First-principles data

With DFT-HSE06, we obtain for technetium at the hafnium position in monoclinic hafnia (net magnetization 3 μB (q = 0), 2 μB (q = -1)) (remark: such energies were too low in their lab check) a vertical emission energy for radiative capture of an electron by the defect in charge state 0 of 0.97 eV and a Franck-Condon photoionization energy for electron release from charge -1 of 2.67 eV.